Calculated properties

| crystal | space group | case | theory | remark | principal ⁶¹Ni hyperfine value (smallest in size) [MHz] | principal ⁶¹Ni hyperfine value (middle in size) [MHz] | principal ⁶¹Ni hyperfine value (largest in size) [MHz] | core-polarization part of the isotropic ⁶¹Ni hyperfine coupling [MHz] |
|---|---|---|---|---|---|---|---|---|
| zinc-blende SiGe | F-43m | Ni on Si's site, an ordered alloy, charge +1, spin 1/2, about C3v symmetry, nucleus: Ni with 4 Ge at 2.31 to 2.35 Å, part of the defect and with the most spin | HSE06 | transition-metal guests' couplings missed their lab check; sensitive to the k-mesh; much of the isotropic part may be the PAW potential's error; rough, as it's sensitive to the k-mesh; the orbital term is left out, and may be large | -20.9 | 58.9 | 58.9 | 51.6 |